DFT results

monoclinic Pb2FeBiO6 (010) [C2/m, #12], 5.7 Å thin film by HSE06 (remark: not the ground state) => magnetic moment per atom 0.30 μB per atom